Calculated properties

hafnium tantalum platinum sulfide (HfTa$_{2}$Pt$_{2}$S$_{10}$) (C2/m, #12) by r2SCAN → density of states within about 0.4 eV of the Fermi level 0.289 states/eV per atom